First-principles data

orthorhombic Bi1 Br2 Cr1 S2 (space group Pmm2), +2.4% [010] uniaxial strain
functional: rev-vdW-DF2
density of electronic states g(E) within roughly 0.2 eV on either side of the Fermi level: 0.258 states/eV per atom
spin polarisation of the electronic states near the Fermi level: 99.63 %
maximum atom-resolved spin moment: 3.005 μB
total energy per atom referenced to zero strain: 2.772 meV per atom
uniaxial stress σ (positive in tension): 1.530 GPa

orthorhombic Al1 B1 N1 P1 (space group Pmm2)
functional: PW91
density of electronic states g(E) within roughly 0.2 eV on either side of the Fermi level: 0.161 states/eV per atom
average v_F: 8.597 10⁵ m/s

trigonal Ge2 Te5 Ti2 (space group P-3m1), +2% [11-20] uniaxial strain
functional: r2SCAN+rVV10
density of electronic states g(E) within roughly 0.2 eV on either side of the Fermi level: 0.739 states/eV per atom

cubic Cu1 Se1 (space group F-43m)
functional: SCAN
density of electronic states g(E) within roughly 0.2 eV on either side of the Fermi level: 0.792 states/eV per atom
average v_F: 5.373 10⁵ m/s